According to B3LYP-D4/C-PCM with 12 explicit outer waters, [Co(C2HO4)(H2O)5]2+ (solvent: water) (octahedral, singlet, ligand bound by 1 carboxyl O, protonated at carboxyl O; ligand, in any protonation state: oxalate) (remark: a structure keeps a stray imaginary mode) has a mean bond length from Co to the ligand's carboxyl O of 1.906 Å, a mean bond length from Co to water of 1.922 Å, a number of hydrogen bonds donated to the outer waters of 10 and a number of hydrogen bonds accepted from the outer waters of 3.

According to RPBE//rev-vdW-DF2, the bond-breaking step that turns adsorbed Hf(NH3)F into adsorbed Hf(NH3) plus fluorine adatom on Hf/N-terminated HfN(100) (remark: this method puts whole depositions too far uphill) has a reaction energy (each species adsorbed separately) of 0.40 eV.

According to rev-vdW-DF2, the reaction NiCp(NO)* → Ni(cyclo[CCHCHCHCH])(NO)* + H* on Al/Ni-terminated NiAl(110) precovered with 12.8 Al per nm² (supercell area of 0.94 nm²) (remark: this method missed its lab check on clean surfaces' barriers; the surface itself rearranges; the barrier may be too low, as DFT didn't follow the whole path) has an activation barrier from the adsorbed reactant of 1.63 eV and an energy of the transition state relative to the gas-phase reactant of -1.67 eV.

According to transition-state theory with Eckart tunneling on PBE0-D3(BJ)//ωB97X-D3(BJ), the gas-phase ligand exchange SiHBr3 + SiH4 → SiH2Br2 + SiH3Br (remark: not checked against measurements) has a log10 of the rate constant in cm³ molecule⁻¹ s⁻¹ (100 °C, high-pressure limit) of -36.7, a log10 of the rate constant in cm³ molecule⁻¹ s⁻¹ (200 °C, high-pressure limit) of -31.6, a log10 of the rate constant in cm³ molecule⁻¹ s⁻¹ (300 °C, high-pressure limit) of -28.3 and a log10 of the rate constant in cm³ molecule⁻¹ s⁻¹ (400 °C, high-pressure limit) of -25.9.